Relaxed structures from a DFT study of a Si dangling bond (backed by three Si, a centre of the Pb family) near the interface of SiO2 on Si0.75Ge0.25(110) strained to Si

They can include metastable forms and reference structures, such as a clean host or a free molecule. Learned potentials proposed many of the starting structures, and made any amorphous part.

A reaction's end (Ge24H7O73SSi128, net moment 1 μB), relaxed in r2SCAN:
233
Lattice="10.8886 0 0 0 11.5491 0 -0.1192 0.8476 31.2664" pbc="T T T"
Si 1.515 4.096 0.546
Si 1.501 0.318 0.61
Si 7.943 2.16 0.632
Si 7.982 6.072 0.623
Si 2.873 6.038 0.664
Si 1.47 7.899 0.653
Si 2.737 9.878 0.697
Si 2.905 2.2 0.772
Si 6.693 4.133 0.831
Si 6.73 8.031 0.839
Si 8.091 9.93 0.802
Si 6.651 0.21 0.859
Si 9.51 2.196 2.448
Si 0.018 0.296 2.499
Si 0.033 4.114 2.458
Si 9.508 6.016 2.458
Ge 0.03 7.941 2.572
Si 9.557 9.915 2.614
Si 4.037 6.04 2.701
Si 4.002 9.895 2.684
Si 5.357 0.24 2.78
Si 4.052 2.172 2.785
Ge 5.41 4.114 2.802
Ge 5.408 7.984 2.787
Si 1.251 0.257 4.534
Si 8.173 2.182 4.455
Si 1.298 4.147 4.49
Si 8.212 6.03 4.485
Si 6.798 0.277 4.61
Ge 2.623 2.186 4.642
Si 6.866 4.116 4.647
Si 2.681 6.034 4.597
Si 1.313 7.93 4.607
Ge 2.657 9.888 4.625
Ge 8.196 9.89 4.592
Si 6.836 7.932 4.664
Si 5.469 0.24 6.549
Si 10.861 0.227 6.498
Ge 9.479 2.153 6.468
Ge -0.008 4.134 6.493
Si 5.481 4.126 6.544
Si 4.092 6.025 6.5
Si 9.508 6.07 6.456
Si -0.015 7.961 6.543
Ge 4.088 2.19 6.582
Si 5.445 7.953 6.562
Si 4.094 9.881 6.551
Si 9.523 9.871 6.57
Ge 8.135 6.039 8.412
Ge 1.355 0.245 8.459
Si 6.804 0.244 8.475
Si 2.712 2.198 8.52
Si 8.138 2.168 8.454
Si 1.346 4.085 8.481
Si 6.787 4.08 8.477
Ge 2.729 6.028 8.472
Si 1.349 7.973 8.469
Si 6.76 7.982 8.516
Si 2.749 9.852 8.488
Si 8.156 9.875 8.486
Si 4.026 2.177 10.449
Si 9.499 2.163 10.381
Si 0 4.06 10.413
Ge 5.431 4.099 10.441
Ge 9.554 6.034 10.387
Si 4.088 6.057 10.431
Si 0.025 7.991 10.42
Si 9.523 9.873 10.402
Si -0.025 11.794 10.424
Ge 5.42 11.79 10.428
Si 5.441 7.958 10.47
Si 4.051 9.837 10.452
Si 8.146 2.165 12.31
Si 1.359 11.777 12.34
Si 2.691 2.161 12.374
Si 1.327 4.072 12.365
Si 6.793 4.069 12.395
Ge 2.687 6.034 12.358
Ge 8.152 6.024 12.375
Si 1.323 7.988 12.388
Si 6.756 7.958 12.427
Si 2.717 9.866 12.393
Ge 8.176 9.865 12.378
Si 6.791 11.803 12.382
Ge 9.529 2.187 14.245
Si 4.074 2.143 14.275
Si 0.024 4.122 14.326
Si 5.425 4.061 14.303
Si 9.564 6.043 14.29
Si 0.011 7.947 14.344
Ge 0.029 11.752 14.326
Si 5.411 11.775 14.284
Ge 4.09 6.042 14.357
Si 5.441 7.995 14.389
Si 9.52 9.824 14.355
Si 4.035 9.872 14.361
Si 2.78 2.131 16.218
Ge 8.126 2.15 16.204
Si 1.456 4.057 16.209
Si 6.783 4.108 16.197
Ge 8.136 6.048 16.185
Si 8.126 9.861 16.241
Si 6.761 11.736 16.191
Si 2.741 5.992 16.326
Si 1.375 11.8 16.305
Ge 1.316 7.934 16.38
Si 6.717 7.995 16.381
Si 2.728 9.879 16.357
Si 4.245 2.158 18.045
Si 9.65 2.29 18.048
Si 9.531 5.898 18.075
Si 5.481 11.732 18.144
Si 5.522 4.095 18.155
Si 0.321 4.237 18.21
Si 9.428 9.936 18.177
Si -0.034 11.798 18.202
Si 4.1 5.958 18.252
Si 10.699 7.941 18.297
Si 5.307 7.941 18.36
Si 3.979 9.955 18.381
H 0.344 2.781 18.84
O 8.74 2.776 19.327
O 8.568 5.502 19.357
O 6.444 11.726 19.488
O 6.42 3.996 19.552
O 1.008 4.813 19.6
O 8.543 10.113 19.565
O 0.825 11.697 19.599
O 3.353 5.94 19.72
O 3.045 10.24 19.726
O 6.117 7.682 19.795
S 3.136 2.199 19.878
Si 7.992 4.092 19.915
Si 7.422 10.869 20.448
H 4.269 2.157 20.603
Si 2.051 5.548 20.583
Si 0.342 8.028 20.588
Si 1.745 10.773 20.562
O 0.904 9.478 21.026
O 1.347 6.884 21.157
H 9.906 7.873 21.219
Si 6.109 8.199 21.323
O 6.637 9.731 21.293
O 8.29 4.074 21.48
O 8.042 11.929 21.5
O 2.437 4.653 21.863
O 2.026 11.572 21.932
O 4.63 8.213 22.002
O 6.992 7.224 22.29
O 4.919 4.047 22.643
O 3.066 2.207 22.783
Si 3.322 3.8 22.879
Si 8.733 4.594 22.929
Si 7.651 0.858 22.996
O 6.538 2.027 22.999
O 9.185 6.158 22.978
Si 2.071 1.011 23.209
O 9.979 3.735 23.467
Si 8.116 7.281 23.474
Si 6.069 3.44 23.625
Si 4.452 8.331 23.61
O 0.656 1.651 23.654
O 8.423 8.878 23.65
O 8.969 1.326 23.775
O 7.378 4.376 23.809
O 6.999 11.171 23.772
O 3.208 9.272 23.985
Si 10.18 2.296 24.188
O 4.149 6.86 24.242
O 5.829 8.924 24.238
O 2.95 4.172 24.416
Si 7.23 9.721 24.401
O 2.651 11.76 24.493
H 0.37 9.152 24.831
O 0.774 10.022 24.831
O 7.864 6.85 25.037
Si 2.369 10.24 24.979
O 5.369 3.301 25.09
Si 3.95 3.849 25.659
O 10.114 2.523 25.797
Si 3.666 6.715 25.789
O 2.059 6.956 25.894
O 7.588 9.936 25.964
O 10.329 7.147 26.117
O 9.091 4.882 26.337
Si 8.842 6.478 26.278
O 4.101 5.281 26.412
H 6.722 0.741 26.478
O 2.846 10.008 26.515
O 3.315 2.713 26.594
O 4.426 7.891 26.581
Si 0.835 7.023 26.945
Si 9.464 3.436 26.962
Si 6.777 10.92 26.984
O 5.292 10.349 27.168
Si 4.086 9.309 27.284
O 8.122 2.803 27.62
O 8.165 7.042 27.629
O 1.386 1.31 27.793
O 0.889 5.737 27.895
O 1.019 8.288 27.917
Si 2.659 2.278 27.99
O 10.474 3.574 28.225
O 7.479 10.883 28.441
O 9.87 12.032 28.538
O 9.685 9.43 28.705
O 2.169 3.615 28.769
Si 0.786 4.452 28.844
O 3.879 8.913 28.844
O 3.732 1.465 28.892
O 7.374 4.958 28.913
Si 7.447 3.359 28.985
Si 7.44 6.557 28.983
Si 0.542 12.124 28.957
O 5.926 2.837 29.07
O 5.94 7.166 29.071
Si 0.356 9.183 29.067
O 1.114 10.615 29.127
Si 8.936 10.817 29.085
Si 4.782 8.004 29.842
Si 4.815 2.057 29.935
O 8.306 2.915 30.3
O 8.334 6.976 30.283
O 0.66 1.33 30.389
O 0.533 4.87 30.387
O 0.466 8.524 30.537
O 3.794 6.991 30.638
O 8.871 10.912 30.693
O 5.544 0.899 30.791
H 3.563 10.74 30.825
O 4.026 3.054 30.936
O 5.529 9.008 30.863
H 5.602 5.03 30.978

A reaction's end (Ge24H7O73SSi128, net moment 1 μB), relaxed in r2SCAN:
233
Lattice="10.8886 0 0 0 11.5491 0 -0.1192 0.8476 31.2664" pbc="T T T"
Si 1.493 0.324 0.618
Si 7.938 2.163 0.636
Si 1.507 4.103 0.552
Si 7.978 6.077 0.634
Si 2.866 6.042 0.676
Si 1.464 7.904 0.659
Si 2.731 9.884 0.699
Si 2.897 2.207 0.774
Si 6.689 4.137 0.837
Si 6.725 8.035 0.849
Si 8.082 9.937 0.812
Si 6.641 0.216 0.859
Si 0.013 0.303 2.505
Si 9.505 2.202 2.451
Si 0.027 4.12 2.459
Si 9.506 6.024 2.464
Ge 0.025 7.95 2.576
Si 9.552 9.923 2.62
Si 4.035 6.048 2.708
Si 3.997 9.904 2.685
Si 5.352 0.248 2.781
Si 4.049 2.18 2.783
Ge 5.406 4.121 2.806
Ge 5.402 7.993 2.793
Si 1.25 0.267 4.536
Si 8.171 2.19 4.46
Si 1.296 4.158 4.488
Si 8.209 6.041 4.49
Si 6.796 0.287 4.611
Ge 2.622 2.196 4.641
Si 2.679 6.044 4.602
Si 1.311 7.939 4.608
Ge 2.656 9.897 4.627
Ge 8.193 9.9 4.598
Si 6.866 4.125 4.651
Si 6.833 7.942 4.668
Si -0.025 0.239 6.5
Ge 9.483 2.167 6.472
Ge -0.008 4.15 6.49
Si 5.484 4.14 6.548
Si 4.095 6.037 6.498
Si 9.508 6.084 6.457
Si -0.013 7.973 6.543
Si 5.471 0.252 6.553
Ge 4.091 2.204 6.58
Si 5.445 7.966 6.566
Si 4.095 9.894 6.553
Si 9.527 9.884 6.572
Ge 8.139 6.058 8.415
Ge 1.359 0.263 8.459
Si 6.812 0.26 8.477
Si 2.716 2.216 8.517
Si 8.145 2.186 8.461
Si 1.349 4.101 8.47
Si 6.794 4.097 8.479
Ge 2.732 6.043 8.468
Si 1.355 7.992 8.465
Si 6.765 8.004 8.515
Si 2.754 9.871 8.49
Si 8.165 9.892 8.49
Si 4.037 2.196 10.437
Si 9.512 2.182 10.386
Si 0.01 4.077 10.399
Ge 5.438 4.117 10.441
Si 4.102 6.081 10.424
Ge 9.569 6.058 10.386
Si 0.04 8.015 10.422
Si 4.061 9.861 10.448
Si 9.536 9.895 10.4
Si -0.013 11.815 10.429
Ge 5.43 11.811 10.427
Si 5.449 7.983 10.469
Si 8.156 2.188 12.315
Si 1.351 4.1 12.335
Si 1.378 11.796 12.34
Si 2.706 2.182 12.362
Si 6.804 4.093 12.394
Ge 2.711 6.061 12.35
Ge 8.157 6.051 12.37
Si 1.345 8.016 12.382
Si 6.761 7.984 12.424
Si 2.744 9.891 12.4
Ge 8.178 9.891 12.371
Si 6.796 11.834 12.384
Ge 9.564 2.217 14.236
Si 4.089 2.175 14.271
Si 5.455 4.082 14.318
Si 0.042 4.158 14.28
Ge 4.125 6.072 14.338
Si 9.581 6.072 14.269
Si 0.02 7.979 14.319
Si 9.528 9.849 14.342
Ge 0.043 11.768 14.326
Si 5.443 11.819 14.31
Si 5.458 8.034 14.395
Si 4.057 9.915 14.385
Si 2.743 2.163 16.186
Si 1.462 4.121 16.158
Si 6.833 4.115 16.208
Ge 8.161 6.076 16.174
Si 8.145 9.885 16.235
Si 6.842 11.797 16.195
Ge 8.259 2.193 16.264
Si 2.747 6.041 16.282
Si 1.355 11.824 16.329
Ge 1.319 7.978 16.361
Si 6.733 8.018 16.39
Si 2.737 9.919 16.374
Si 4.341 2.179 17.88
Si 0.217 4.203 18.09
Si 5.528 4.169 18.146
Si 9.544 5.945 18.074
Si 5.539 11.725 18.12
Si 9.704 2.333 18.188
Si 4.048 5.998 18.217
Si 9.426 9.981 18.175
Si 10.679 7.989 18.264
Si -0.011 11.815 18.264
Si 5.32 7.948 18.363
Si 4.012 9.966 18.377
O 8.575 5.493 19.343
O 8.65 2.743 19.398
O 1.118 4.326 19.527
O 6.417 11.76 19.523
O 6.375 4.055 19.575
O 3.199 5.927 19.639
O 8.516 10.137 19.555
O 0.901 11.617 19.636
H 2.351 2.934 19.837
O 6.098 7.668 19.813
O 3.162 10.284 19.779
S 3.324 1.971 19.901
Si 7.96 4.111 19.927
H 4.235 2.731 20.549
Si 1.937 5.385 20.477
Si 0.278 7.972 20.532
Si 7.408 10.881 20.457
Si 1.803 10.667 20.6
O 1.031 6.598 21.005
O 1.085 9.291 21.029
H 9.857 7.99 21.212
Si 6.095 8.204 21.333
O 6.623 9.735 21.292
O 8.234 4.13 21.496
O 8.043 11.921 21.522
O 2.439 4.548 21.764
O 4.616 8.224 22.015
O 2.001 11.5 21.971
O 6.979 7.234 22.305
O 4.883 4.003 22.615
O 3.023 2.168 22.753
Si 3.288 3.761 22.869
Si 8.699 4.609 22.947
Si 7.634 0.851 23.012
O 6.528 2.028 22.995
O 9.169 6.166 23.009
Si 2.034 0.974 23.224
O 9.938 3.72 23.457
Si 8.098 7.294 23.493
O 0.622 1.64 23.639
Si 6.044 3.433 23.621
Si 4.439 8.338 23.625
O 8.407 8.891 23.664
O 8.941 1.312 23.812
O 7.338 4.384 23.824
O 6.958 11.171 23.779
O 3.2 9.284 24.002
Si 10.153 2.292 24.196
O 4.123 6.863 24.242
O 5.817 8.918 24.259
O 2.905 4.16 24.387
Si 7.211 9.728 24.419
O 2.618 11.761 24.523
O 0.757 10.016 24.843
H 0.337 9.156 24.914
Si 2.35 10.234 25.006
O 5.318 3.297 25.07
O 7.838 6.864 25.054
Si 3.902 3.844 25.645
O 10.112 2.538 25.799
Si 3.636 6.721 25.789
O 2.032 6.972 25.886
O 7.579 9.954 25.975
O 10.31 7.16 26.117
O 9.079 4.89 26.334
Si 8.825 6.487 26.288
O 4.052 5.274 26.393
H 6.692 0.747 26.497
O 2.83 10.002 26.537
O 3.267 2.708 26.572
O 4.405 7.885 26.587
Si 0.815 7.031 26.948
Si 9.454 3.447 26.968
Si 6.76 10.926 27.002
O 5.28 10.339 27.172
Si 4.073 9.301 27.3
O 8.111 2.809 27.618
O 8.156 7.05 27.64
O 1.367 1.309 27.797
O 0.879 5.738 27.884
O 1.001 8.293 27.92
Si 2.64 2.278 27.988
O 10.462 3.584 28.228
O 7.464 10.888 28.455
O 9.855 12.035 28.543
O 9.67 9.434 28.71
O 2.159 3.621 28.759
Si 0.778 4.46 28.847
O 3.729 1.474 28.874
O 7.372 4.962 28.909
O 3.868 8.906 28.856
Si 7.438 3.363 28.988
Si 7.432 6.56 28.995
Si 0.526 12.126 28.967
O 5.915 2.846 29.063
O 5.929 7.165 29.075
Si 0.341 9.185 29.077
O 1.099 10.617 29.13
Si 8.923 10.821 29.097
Si 4.804 2.065 29.93
Si 4.776 8 29.857
O 8.296 2.917 30.3
O 8.327 6.98 30.291
O 0.651 1.337 30.393
O 0.532 4.883 30.385
O 0.458 8.524 30.542
O 3.788 6.987 30.647
O 8.865 10.916 30.702
O 5.535 0.909 30.786
H 3.552 10.747 30.822
O 4.007 3.06 30.923
O 5.526 9.009 30.867
H 5.602 5.033 30.98

A reaction's end (Ge24H7O73SSi128, net moment 1 μB), relaxed in r2SCAN:
233
Lattice="10.8886 0 0 0 11.5491 0 -0.1192 0.8476 31.2664" pbc="T T T"
Si 1.522 4.099 0.533
Si 1.507 0.325 0.603
Si 7.949 2.166 0.625
Si 7.989 6.08 0.61
Si 1.476 7.904 0.647
Si 2.877 6.042 0.662
Si 2.741 9.885 0.693
Si 2.913 2.205 0.762
Si 6.699 4.141 0.823
Si 6.736 8.038 0.831
Si 8.095 9.94 0.794
Si 6.653 0.218 0.852
Si 9.512 2.207 2.444
Si 0.036 4.125 2.446
Si 9.511 6.028 2.45
Si 0.021 0.307 2.493
Ge 0.033 7.953 2.566
Si 9.56 9.927 2.607
Si 4.041 6.051 2.699
Si 4.005 9.907 2.682
Si 5.361 0.252 2.774
Si 4.058 2.185 2.777
Ge 5.416 4.127 2.796
Ge 5.412 7.996 2.779
Si 1.253 0.274 4.531
Si 8.174 2.198 4.453
Si 1.299 4.164 4.48
Si 8.213 6.047 4.479
Si 6.799 0.293 4.607
Ge 2.626 2.203 4.634
Si 6.868 4.133 4.646
Si 2.683 6.05 4.595
Si 1.314 7.946 4.604
Ge 2.659 9.905 4.624
Ge 8.198 9.906 4.586
Si 6.836 7.949 4.659
Si 10.863 0.248 6.498
Si 5.469 0.261 6.548
Ge 9.479 2.174 6.468
Si 5.481 4.147 6.544
Ge -0.009 4.155 6.483
Si 4.092 6.045 6.5
Si 9.508 6.091 6.452
Si -0.013 7.982 6.542
Ge 4.087 2.211 6.578
Si 5.444 7.975 6.559
Si 4.092 9.903 6.553
Si 9.524 9.892 6.566
Ge 8.133 6.066 8.409
Ge 1.351 0.272 8.464
Si 6.803 0.269 8.476
Si 2.711 2.225 8.515
Si 8.137 2.193 8.456
Si 1.343 4.111 8.471
Si 6.786 4.106 8.482
Ge 2.727 6.053 8.473
Si 1.347 7.999 8.471
Si 6.758 8.009 8.513
Si 2.746 9.879 8.492
Si 8.157 9.9 8.483
Si 4.025 2.207 10.444
Si 9.493 2.192 10.387
Si -0.007 4.091 10.4
Ge 5.43 4.129 10.449
Si 4.086 6.087 10.435
Ge 9.549 6.067 10.387
Si 0.024 8.022 10.425
Si 9.519 9.903 10.402
Si -0.028 11.824 10.435
Ge 5.417 11.819 10.428
Si 5.437 7.991 10.468
Si 4.045 9.869 10.46
Si 8.134 2.199 12.32
Si 1.327 4.104 12.34
Si 2.692 2.195 12.368
Si 6.787 4.106 12.412
Ge 2.685 6.066 12.363
Ge 8.141 6.063 12.374
Si 1.321 8.023 12.397
Si 6.741 7.994 12.43
Si 2.716 9.903 12.41
Ge 8.165 9.901 12.374
Si 1.355 11.812 12.357
Si 6.779 11.838 12.391
Si 4.064 2.188 14.276
Ge 9.534 2.225 14.258
Si 5.426 4.097 14.331
Si 0.017 4.163 14.284
Si 9.553 6.078 14.284
Si -0.005 7.988 14.347
Si 9.512 9.869 14.345
Si 5.402 11.823 14.298
Ge 4.069 6.071 14.38
Si 5.42 8.025 14.394
Si 4.023 9.914 14.393
Ge 0.033 11.79 14.354
Si 2.76 2.182 16.21
Ge 8.123 2.201 16.209
Si 1.411 4.097 16.172
Ge 8.15 6.073 16.195
Si 8.1 9.893 16.212
Si 6.773 11.795 16.204
Si 6.765 4.149 16.257
Si 2.693 6.037 16.341
Ge 1.286 7.985 16.389
Si 6.725 8.012 16.36
Si 2.703 9.927 16.39
Si 1.353 11.855 16.356
Si 4.209 2.197 18.055
Si 9.538 5.954 18.103
Si 9.372 9.989 18.148
Si 5.477 11.787 18.141
Si 0.263 4.229 18.178
Si 5.446 4.162 18.202
Si 4.049 6.045 18.267
Si 5.339 7.972 18.334
Si 10.668 8.017 18.307
Si -0.024 11.783 18.292
Si 4.026 9.975 18.373
Si 10.097 2.347 19.075
O 8.496 2.802 19.151
O 8.528 5.543 19.348
O 1.344 4.562 19.379
O 8.457 10.131 19.518
O 6.374 11.766 19.531
O 6.321 4.13 19.614
O 0.845 11.289 19.598
S 3.038 2.118 19.847
O 3.317 6.148 19.752
O 6.129 7.705 19.777
O 3.23 10.229 19.808
Si 7.91 4.139 19.882
Si 7.377 10.886 20.444
H 3.946 1.379 20.505
H 10.591 2.286 20.484
Si 2.058 5.464 20.504
Si 0.332 7.972 20.597
Si 1.861 10.588 20.623
O 1.03 6.577 21.05
H 9.894 8.05 21.241
O 1.235 9.197 21.151
Si 6.108 8.202 21.31
O 6.617 9.743 21.301
O 8.343 4.048 21.422
O 8.053 11.925 21.485
O 2.495 4.604 21.789
O 2.031 11.511 21.937
O 4.634 8.199 21.999
O 7.003 7.225 22.265
O 4.952 4.011 22.607
O 3.097 2.151 22.746
Si 3.359 3.747 22.82
Si 8.759 4.58 22.879
O 9.198 6.148 22.935
Si 7.678 0.841 22.991
O 6.564 2.003 23.008
Si 2.088 0.976 23.198
O 9.999 3.721 23.434
Si 8.129 7.264 23.447
O 0.683 1.643 23.637
Si 6.094 3.425 23.604
Si 4.468 8.318 23.607
O 8.443 8.859 23.64
O 9.003 1.305 23.758
O 7.402 4.367 23.757
O 7.032 11.151 23.766
O 3.23 9.264 23.988
Si 10.205 2.289 24.167
O 4.155 6.848 24.233
O 5.848 8.906 24.233
O 2.971 4.133 24.353
Si 7.252 9.7 24.395
O 2.661 11.745 24.496
H 0.386 9.132 24.809
O 0.787 10.003 24.827
O 7.874 6.827 25.009
Si 2.381 10.224 24.98
O 5.393 3.311 25.071
Si 3.953 3.832 25.615
O 10.129 2.525 25.775
Si 3.659 6.703 25.775
O 2.054 6.961 25.874
O 7.606 9.916 25.958
O 10.328 7.147 26.104
O 9.099 4.876 26.327
Si 8.844 6.47 26.26
O 4.073 5.259 26.383
H 6.719 0.719 26.452
O 2.856 9.996 26.517
O 3.321 2.693 26.554
O 4.425 7.868 26.58
Si 9.478 3.43 26.947
Si 0.834 7.024 26.93
Si 6.787 10.903 26.971
O 5.309 10.318 27.163
Si 4.094 9.289 27.28
O 8.137 2.797 27.612
O 8.16 7.038 27.608
O 1.399 1.304 27.779
O 0.893 5.737 27.876
O 1.019 8.287 27.907
Si 2.675 2.274 27.96
O 10.491 3.566 28.207
O 7.49 10.889 28.428
O 9.883 12.034 28.529
O 2.188 3.617 28.733
O 9.69 9.433 28.702
Si 0.803 4.449 28.823
O 3.881 8.901 28.84
O 3.75 1.47 28.867
O 7.392 4.957 28.904
Si 0.556 12.124 28.946
Si 7.463 3.358 28.976
Si 7.448 6.556 28.97
O 5.94 2.84 29.063
O 5.945 7.16 29.067
Si 0.362 9.183 29.059
O 1.123 10.614 29.119
Si 8.945 10.823 29.077
Si 4.79 7.999 29.839
Si 4.822 2.062 29.92
O 8.319 2.917 30.295
O 8.342 6.982 30.27
O 0.675 1.334 30.376
O 0.554 4.865 30.367
O 0.473 8.526 30.531
O 3.805 6.989 30.641
O 8.875 10.923 30.684
O 5.546 0.905 30.783
H 3.57 10.746 30.822
O 4.027 3.057 30.918
O 5.537 9.011 30.853
H 5.606 5.034 30.972

A reaction's end (Ge24H7O73SSi128, net moment 1 μB), relaxed in r2SCAN:
233
Lattice="10.8886 0 0 0 11.5491 0 -0.1192 0.8476 31.2664" pbc="T T T"
Si 1.504 4.105 0.548
Si 1.491 0.325 0.612
Si 7.936 2.166 0.631
Si 7.977 6.079 0.63
Si 2.863 6.044 0.672
Si 1.461 7.907 0.658
Si 2.729 9.886 0.694
Si 2.895 2.209 0.768
Si 6.687 4.139 0.833
Si 6.724 8.037 0.845
Si 8.081 9.939 0.809
Si 6.641 0.219 0.857
Si 9.503 2.205 2.447
Si 0.011 0.306 2.499
Si 0.025 4.123 2.455
Si 9.504 6.027 2.461
Ge 0.023 7.953 2.574
Si 9.551 9.926 2.616
Si 4.032 6.051 2.703
Si 3.995 9.907 2.679
Si 5.35 0.251 2.777
Si 4.045 2.183 2.779
Ge 5.403 4.124 2.802
Ge 5.4 7.996 2.789
Si 1.248 0.27 4.531
Si 8.169 2.194 4.455
Si 1.294 4.161 4.484
Si 8.206 6.044 4.486
Si 6.793 0.291 4.607
Ge 2.619 2.199 4.638
Si 6.863 4.128 4.646
Si 2.676 6.047 4.598
Si 1.309 7.943 4.606
Ge 2.654 9.901 4.621
Ge 8.19 9.904 4.593
Si 6.83 7.945 4.664
Si 10.861 0.242 6.495
Si 5.468 0.256 6.549
Ge 9.48 2.17 6.468
Si 5.48 4.143 6.543
Ge -0.01 4.153 6.487
Si 4.092 6.041 6.495
Si 9.506 6.088 6.453
Si -0.015 7.978 6.539
Si 4.092 9.898 6.548
Ge 4.087 2.207 6.578
Si 5.442 7.97 6.562
Si 9.523 9.888 6.568
Ge 8.136 6.062 8.411
Ge 1.355 0.266 8.455
Si 6.808 0.264 8.473
Si 2.712 2.219 8.515
Si 8.142 2.19 8.456
Si 1.346 4.105 8.468
Si 6.791 4.101 8.474
Ge 2.729 6.048 8.466
Si 1.351 7.996 8.461
Si 6.762 8.008 8.512
Si 2.751 9.875 8.485
Si 8.161 9.896 8.487
Si 4.031 2.199 10.438
Si 9.507 2.185 10.382
Si 0.006 4.082 10.399
Ge 5.433 4.12 10.436
Si 4.098 6.084 10.422
Ge 9.563 6.062 10.384
Si 0.037 8.019 10.418
Si 4.056 9.865 10.443
Si 9.531 9.899 10.4
Si -0.017 11.818 10.425
Ge 5.426 11.815 10.423
Si 5.445 7.987 10.466
Si 8.149 2.19 12.312
Si 1.348 4.103 12.335
Ge 2.707 6.064 12.349
Si 1.374 11.799 12.336
Si 2.703 2.185 12.367
Si 6.797 4.095 12.391
Ge 8.149 6.054 12.367
Si 1.344 8.02 12.377
Si 6.754 7.988 12.425
Si 2.742 9.896 12.395
Ge 8.173 9.895 12.372
Si 6.788 11.836 12.384
Ge 9.565 2.216 14.228
Si 4.077 2.176 14.286
Si 5.444 4.083 14.313
Si 0.036 4.16 14.278
Ge 4.114 6.075 14.341
Si 9.575 6.076 14.263
Si 0.021 7.979 14.315
Si 9.526 9.847 14.34
Ge 0.044 11.768 14.323
Si 5.435 11.82 14.311
Si 5.446 8.039 14.393
Si 4.043 9.918 14.385
Si 2.734 2.17 16.211
Si 1.449 4.123 16.162
Si 6.841 4.115 16.187
Ge 8.145 6.09 16.162
Si 8.147 9.878 16.238
Si 6.854 11.795 16.183
Ge 8.26 2.193 16.253
Si 2.735 6.042 16.288
Si 1.35 11.83 16.331
Ge 1.31 7.979 16.364
Si 6.714 8.022 16.393
Si 2.724 9.923 16.378
Si 4.358 2.164 17.883
Si 0.199 4.208 18.092
Si 5.54 4.166 18.116
Si 9.525 5.946 18.059
Si 5.554 11.714 18.1
Si 9.692 2.334 18.183
Si 4.042 5.975 18.22
Si 9.427 9.98 18.181
Si 10.672 7.983 18.269
Si -0.018 11.822 18.263
Si 5.295 7.942 18.371
Si 4.009 9.978 18.368
O 8.554 5.495 19.33
O 8.637 2.741 19.394
O 1.044 4.363 19.528
O 6.401 11.748 19.525
O 6.362 4.048 19.564
O 8.511 10.134 19.558
O 0.898 11.634 19.635
O 3.228 5.82 19.653
O 6.084 7.671 19.817
O 3.2 10.389 19.787
Si 7.95 4.112 19.919
S 3.458 2.187 19.99
H 3.882 0.982 20.43
H 4.519 2.828 20.547
Si 1.926 5.341 20.478
Si 0.313 7.965 20.531
Si 7.402 10.878 20.458
Si 1.805 10.69 20.591
O 1.092 6.613 21.003
O 1.13 9.293 21
H 9.907 7.999 21.238
Si 6.081 8.206 21.336
O 6.615 9.736 21.297
O 8.22 4.138 21.488
O 8.032 11.925 21.518
O 2.394 4.523 21.791
O 4.599 8.232 22.012
O 2.019 11.532 21.954
O 6.958 7.236 22.312
O 4.872 4.02 22.617
O 3.06 2.154 22.802
Si 3.276 3.76 22.88
Si 8.689 4.619 22.938
Si 7.625 0.863 23.006
O 6.518 2.04 22.981
O 9.157 6.177 22.999
Si 2.03 0.981 23.232
O 9.93 3.735 23.449
Si 8.086 7.301 23.491
O 0.618 1.657 23.623
Si 6.036 3.445 23.618
Si 4.423 8.34 23.622
O 8.389 8.9 23.659
O 8.934 1.327 23.801
O 7.332 4.393 23.819
O 6.95 11.186 23.778
O 3.175 9.276 23.999
Si 10.148 2.306 24.186
O 4.124 6.864 24.243
O 5.796 8.937 24.252
O 2.9 4.167 24.398
Si 7.195 9.739 24.414
O 2.579 11.744 24.53
H 0.311 9.127 24.94
O 0.731 9.986 24.853
Si 2.322 10.215 25.01
O 5.317 3.301 25.069
O 7.836 6.87 25.053
Si 3.902 3.847 25.65
O 10.11 2.545 25.79
Si 3.639 6.723 25.791
O 2.035 6.976 25.89
O 7.563 9.96 25.97
O 10.31 7.162 26.115
O 9.076 4.894 26.331
Si 8.824 6.491 26.286
O 4.056 5.277 26.398
H 6.683 0.755 26.498
O 2.815 9.99 26.538
O 3.271 2.708 26.576
O 4.41 7.888 26.586
Si 0.814 7.029 26.948
Si 9.451 3.449 26.962
Si 6.748 10.933 27
O 5.265 10.351 27.17
Si 4.067 9.302 27.299
O 8.108 2.811 27.611
O 8.155 7.053 27.638
O 1.366 1.306 27.793
O 0.879 5.73 27.875
O 0.995 8.286 27.928
Si 2.638 2.275 27.988
O 10.459 3.581 28.224
O 7.456 10.889 28.451
O 9.85 12.035 28.536
O 9.662 9.434 28.706
O 2.154 3.616 28.761
Si 0.775 4.456 28.844
O 3.726 1.47 28.876
O 7.367 4.963 28.902
O 3.865 8.906 28.855
Si 7.434 3.364 28.982
Si 7.43 6.561 28.992
Si 0.521 12.125 28.962
O 5.912 2.845 29.056
O 5.928 7.167 29.072
Si 0.332 9.185 29.078
O 1.093 10.616 29.126
Si 8.917 10.822 29.092
Si 4.803 2.066 29.927
Si 4.775 8.001 29.855
O 8.293 2.919 30.294
O 8.326 6.979 30.287
O 0.646 1.336 30.387
O 0.527 4.885 30.381
O 0.446 8.529 30.545
O 3.787 6.987 30.645
O 8.86 10.92 30.696
O 5.536 0.911 30.783
H 3.548 10.748 30.815
O 4.008 3.062 30.92
O 5.524 9.011 30.864
H 5.601 5.036 30.975
